Computed values

Within transition-state theory on r²SCAN+rVV10 (no better than guessing on published processes), the initial uptake of PH3 with no inhibitor on hydrogen-terminated silicon (100) (2×1, one hydrogen per dimer atom) compared to amorphous SiO2 with 4.1 OH groups per square nanometer (gas-phase precursor at a pressure of 10 Pa) (remark: this method missed its lab check on sticking probabilities; first steps on ideal surfaces, not a film's selectivity; one patch of a glass that a learned potential made; the limits are for a further step that takes 1 s or no time; the slab has a lower form; this approach missed its lab check on selectivity) is found to have a lower bound for the base-10 logarithm of the ratio of uptake rates on H-passivated Si versus SiO2 at 400 °C of 3.8, a lower bound for the base-10 logarithm of the ratio of uptake rates on H-passivated Si versus SiO2 at 500 °C of 1.9, a lower bound for the base-10 logarithm of the ratio of uptake rates on H-passivated Si versus SiO2 at 600 °C of 0.2, an upper bound of log₁₀ of the uptake rate on hydrogen-terminated silicon relative to SiO2 at 400 °C of 7.7, an upper bound of log₁₀ of the uptake rate on hydrogen-terminated silicon relative to SiO2 at 500 °C of 7.8 and an upper bound of log₁₀ of the uptake rate on hydrogen-terminated silicon relative to SiO2 at 600 °C of 7.0.